rhombohedral CdLiTeI (R3m, #160) | r2SCAN meta-GGA | orientation-averaged phonon thermal conductivity at 300 K 2.768 W m⁻¹ K⁻¹ | 300 K lattice thermal conductivity (LTC) transverse to the c axis 3.091 W m⁻¹ K⁻¹ | c-axis lattice thermal conductivity at 300 K 2.122 W m⁻¹ K⁻¹ | average lattice thermal conductivity of the isotopically pure crystal at 300 K 2.787 W m⁻¹ K⁻¹
tetragonal Ti4Zr4Si3Ge (I4mm, #107) | r2SCAN+D3(BJ) | calculated electronic band gap 0.00 eV
tetragonal PdPtHf4 (P4/mmm, #123), under uniaxial strain of +1.2% in the [001] direction | DFT-LDA | calculated electronic band gap 0.00 eV
tetragonal Mg2BaGe2 (I4/mmm, #139), constrained to the BaMg2Au2 lattice | GGA-PBEsol | D(E) averaged from about 0.2 eV below to about 0.2 eV above EF 0.551 states/eV per atom | direction-averaged Drude plasma frequency 4.024 eV | ωp (basal plane) 3.913 eV | Drude plasma energy ħω_p along the c axis 4.239 eV | orientation-averaged ρλ product 15.29 10⁻¹⁶ Ω m² | in-plane ρλ product 17.14 10⁻¹⁶ Ω m²
LaAu2In2 (I4/mmm) | r2SCAN meta-GGA | D(E) averaged from about 0.2 eV below to about 0.2 eV above EF 0.501 states/eV per atom | direction-averaged Drude plasma frequency 5.260 eV | ωp (basal plane) 5.681 eV | Drude plasma energy ħω_p along the c axis 4.296 eV | orientation-averaged ρλ product 13.59 10⁻¹⁶ Ω m² | in-plane ρλ product 11.65 10⁻¹⁶ Ω m²
trigonal Mn6Co3MgO16 (P3m1, #156) | BEEF-vdW (remark: not the ground state) | ΔEf -1.63 eV atom⁻¹
purple plague (AuAl2) (Fm-3m), -1.5% biaxial strain in the (111) plane | optB86b-vdW (remark: without LO-TO splitting) | highest optical phonon frequency at Γ 269 cm⁻¹
tetragonal Pt2Ta5Zr (P-4m2, #115) | GGA-PBEsol | resistivity ρ at 300 K 106.7 μΩ·cm
tetragonal Pt2Mo2Ti3Hf (I4mm, #107), biaxial ε∥ = +2.4%, (110) plane | r2SCAN meta-GGA | a-axis lattice constant 4.551 Å | c lattice constant 12.86 Å | mass density 11.29 g/cm^3 | mean NN distance 2.754 Å | minimum distance from Ti to its nearest neighbors 2.714 Å | longest Ti–neighbour distance in the first coordination sphere 3.357 Å
trigonal AlGaAsSb (P3m1, #156), biaxial ε∥ = -1.2%, (0001) plane | PET-OMat-S (machine-learned potential) | atomic volume 26.2 Å³ per atom
Ti2Ta5W (C2) | GGA-PBEsol | atomic volume 17.0 Å³ per atom
tetragonal Mg2Ba2P2O (I4/mmm, #139) | vdW-DF2 | calculated electronic band gap 0.67 eV